First-principles data

one Ar atom on free-standing monolayer 1H-WSe2 with a double Se vacancy spanning both faces at minimum separation
functional: HSE06-D3(BJ) on r2SCAN+rVV10 geometries
remark: r2SCAN+rVV10 missed its lab check on the few such cases measured; bonds of the sheet break open; new bonds form within the sheet; partly strain, at r2SCAN+rVV10's lattice constant
permeation transition-state energy relative to the gas phase: 5.06 eV
permeation barrier from the physisorbed state: 5.25 eV

one He atom on free-standing monolayer h-BN with a nearest-neighbour vacancy pair
functional: rev-vdW-DF2 on r2SCAN+rVV10 geometries
remark: r2SCAN+rVV10 missed its lab check on the few such cases measured; partly strain, at r2SCAN+rVV10's lattice constant
permeation transition-state energy relative to the gas phase: 2.10 eV
permeation barrier from the physisorbed state: 2.12 eV